Calculated properties

According to DFT (PBEsol), the (11-20) surface of RbAu3Si (R3m) (6.8 Å thick film) has an EA of 3.6 eV.